DFT results

Crystal, Symmetry, System, Functional, Remark, Result
Hf2BaO5, C2/m, "Nb replacing Hf (Nb_{Hf}), site 4i at 0.46 0 0.29", r²SCAN with HSE06 band edges, -, "ZPL (h⁺ capture at q = 0) 3.94 eV; lattice reorganization energy λ (h⁺ capture, initial q = 0) 1.15 eV; avg. phonon energy (h⁺ capture at q = 0) 75 meV; lower-bound estimate of the Huang–Rhys parameter S for hole trapping in charge state 0 15.4; classical barrier ΔE_b for non-radiative hole capture in the 0 charge state 1.69 eV; luminescence band maximum for radiative capture of a hole by the defect with charge 0 2.79 eV"
orthorhombic CaZrO3, Pnma, Nb on Zr's site, r²SCAN with HSE06 band edges, further charges may be stable, "ZPL (h⁺ capture at q = 0) 4.61 eV; lattice reorganization energy λ (h⁺ capture, initial q = 0) 1.02 eV; avg. phonon energy (h⁺ capture at q = 0) 83 meV; luminescence band maximum for radiative capture of a hole by the defect with charge 0 3.59 eV; PL band width W(300 K) for hole capture by the 0 state 0.71 eV"
NbCsB2O6, Pmn2_1, W replacing Nb (W_{Nb}), r²SCAN with HSE06 band edges, -, ZPL (h⁺ capture at q = 0) 4.11 eV
WYN3, P2_1/m, W on the Y site (W_{Y}), r²SCAN with HSE06 band edges, -, "ZPL (h⁺ capture at q = +2) 1.43 eV; lattice reorganization energy λ (h⁺ capture, initial q = +2) 0.56 eV; avg. phonon energy (h⁺ capture at q = +2) 63 meV; lower-bound estimate of the Huang–Rhys parameter S for hole trapping in charge state +2 8.8; classical barrier ΔE_b for non-radiative hole capture in the +2 charge state 0.34 eV; luminescence band maximum for radiative capture of a hole by the defect with charge +2 0.87 eV"
ordered Hf0.5Ti0.5O2, P-1, vanadium replacing Hf, r²SCAN with HSE06 band edges, further charges may be stable, "ZPL (h⁺ capture at q = 0) 2.52 eV; lattice reorganization energy λ (h⁺ capture, initial q = 0) 0.97 eV; avg. phonon energy (h⁺ capture at q = 0) 64 meV; lower-bound estimate of the Huang–Rhys parameter S for hole trapping in charge state 0 15.1; classical barrier ΔE_b for non-radiative hole capture in the 0 charge state 0.62 eV; luminescence band maximum for radiative capture of a hole by the defect with charge 0 1.55 eV"
Ba3V2O18P4, P-1, Mn replacing vanadium (Mn_{V}), r²SCAN with HSE06 band edges, further charges may be stable, ZPL (h⁺ capture at q = -1) 1.87 eV
gamma-MnP4, -, "O replacing P (O_{P}), site 4a at 0.2 0.25 0.44", r²SCAN with HSE06 band edges, -, "ZPL (e⁻ capture at q = +1) 0.89 eV; relaxation energy E_rel (electron capture, initial charge +1) 0.20 eV; average phonon energy for electron capture in charge state +1 43 meV; peak photon energy emitted if electron capture by the +1 charge state is radiative 0.70 eV; full width at half maximum of the emission band at 300 K for electron capture at charge +1 0.26 eV"
scheelite-type VLuO4, I4_1/a, Lu monovacancy (v_{Lu}), r²SCAN with HSE06 band edges, further charges may be stable, ZPL (e⁻ capture at q = +1) 2.33 eV